Calculated properties

SiMe2(NMe2)2 adsorbed on α-cristobalite SiO2(101) with 4.9 F per nm², coverage 0.61 per nm², intact by RPBE-D3//r2SCAN+rVV10 (remark: not checked against measurements) -> energy of adsorption, negative when adsorption is favorable -0.39 eV
W(NtBu)2(NMe2)2 adsorbed on bare bixbyite Y2O3(111), coverage 0.52 per nm², intact by HSE06-D3//r2SCAN+rVV10 (remark: not checked against measurements) -> energy of adsorption, negative when adsorption is favorable -2.96 eV
HI adsorbed on Si-terminated NbSi2(10-12) precovered with 5.2 I per nm², 1.53 nm² cell by r2SCAN+rVV10//rev-vdW-DF2 (remark: the same calculation in rev-vdW-DF2 missed its lab check on clean surfaces) -> E$_{ad}$ (negative = bound) -0.55 eV, change in adsorption energy relative to the clean surface (positive = weaker binding) -0.16 eV
(CH3)2NH adsorbed on the clean Re(0001) surface, coverage 0.95 per nm², intact by r2SCAN+rVV10 (remark: this method missed its lab check) -> energy of adsorption, negative when adsorption is favorable -1.52 eV
SiH3Cl adsorbed on Si-terminated tetragonal MoSi2(112) precovered with 16.9 F per nm², 1.24 nm² cell by rev-vdW-DF2 (remark: this method missed its lab check on clean surfaces; the surface itself rearranges; the layer has a lower arrangement that the search missed; may include a further rebuilding of the surface) -> E$_{ad}$ (negative = bound) -0.32 eV, change in adsorption energy relative to the clean surface (positive = weaker binding) 0.02 eV
Rh(CH$_2$CHCH$_2$)(CO)$_2$ adsorbed on the Rh(111) surface precovered with 9.9 × 10^14 H atoms/cm², 1.01 nm² cell by rev-vdW-DF2 (remark: this method missed its lab check on clean surfaces) -> E$_{ad}$ (negative = bound) -3.04 eV, change in adsorption energy relative to the clean surface (positive = weaker binding) 0.23 eV
H2 adsorbed on Ni/Si-terminated NiSi(111) precovered with 6.9 Cl per nm², 1.16 nm² cell by r2SCAN+rVV10//rev-vdW-DF2 (remark: the same calculation in rev-vdW-DF2 missed its lab check on clean surfaces) -> E$_{ad}$ (negative = bound) -0.07 eV, change in adsorption energy relative to the clean surface (positive = weaker binding) -0.01 eV
Mo((CH3)3CN)2(N(CH3)2)2 adsorbed on Mo(321) precovered with 5.4 CH3 per nm², 1.67 nm² cell by r2SCAN+rVV10//rev-vdW-DF2 (remark: the same calculation in rev-vdW-DF2 missed its lab check on clean surfaces; the layer rearranges into a higher form than its reference, and a lower one may exist; an adsorbed state may be short-lived; the search may have missed a lower arrangement of the layer) -> E$_{ad}$ (negative = bound) -2.29 eV, change in adsorption energy relative to the clean surface (positive = weaker binding) 3.02 eV
Ti(CH3CH(CH3)O)4 adsorbed on Si-terminated C54-TiSi2(111) precovered with 7.7 CH3 per nm², 1.82 nm² cell by rev-vdW-DF2 (remark: this method missed its lab check on clean surfaces; the surface itself rearranges; an adsorbed state may be short-lived) -> E$_{ad}$ (negative = bound) -0.81 eV
atomic N adsorbed on fluorinated MgO(111), with 13.1 bridging F per nm², coverage 1.09 per nm² by ωB97M-V//r2SCAN+rVV10 (remark: not checked against measurements) -> energy of adsorption, negative when adsorption is favorable -0.06 eV, E(adsorbate/surface) − E(surface) − ½E(N$_2$) 4.95 eV
HBr adsorbed on chlorinated α-Al$_2$O$_3$(0001) bearing 5.1 terminal Cl and 5.1 bridging OH per nm², coverage 0.73 per nm², intact by rev-vdW-DF2//r2SCAN+rVV10 (remark: not checked against measurements) -> energy of adsorption, negative when adsorption is favorable -0.12 eV
Si$_3$H$_8$_ad on the Si termination of tetragonal WSi$_2$(112) already bearing Cl adatoms at an areal density of 8.0 nm⁻², 1.24 nm² cell by optB88-vdW//rev-vdW-DF2 (remark: the same calculation in rev-vdW-DF2 missed its lab check on clean surfaces; the surface itself rearranges; the layer rearranges into a lower form than its reference; the layer has a lower arrangement that the search missed; may include a further rebuilding of the surface) -> E$_{ad}$ (negative = bound) -0.65 eV, change in adsorption energy relative to the clean surface (positive = weaker binding) -0.01 eV
AlH$_2$Cl on the Al-terminated (10$\bar{1}$1) surface of Ni$_2$Al$_3$ by RPBE//rev-vdW-DF2 (remark: the same calculation in rev-vdW-DF2 missed its lab check) -> E$_{ad}$ (negative = bound) -1.81 eV, formation energy relative to Al(s), HCl(g) and H$_2$(g) -2.01 eV
TiF$_4$ on clean monoclinic HfO$_2$($\bar{1}$11), coverage 0.76 per nm², intact by HSE06-D3//r2SCAN+rVV10 (remark: not checked against measurements) -> energy of adsorption, negative when adsorption is favorable -2.98 eV
NiCp2 adsorbed on Si(111), with one H on each top Si atom, coverage 0.87 per nm², intact by RPBE-D3//r2SCAN+rVV10 (remark: not checked against measurements) -> energy of adsorption, negative when adsorption is favorable -0.39 eV
EtOH adsorbed on β-Si3N4(0001) with 6.0 Si-H and 6.0 NH per nm², coverage 0.67 per nm², intact by HSE06-D3//r2SCAN+rVV10 (remark: not checked against measurements) -> energy of adsorption, negative when adsorption is favorable -0.54 eV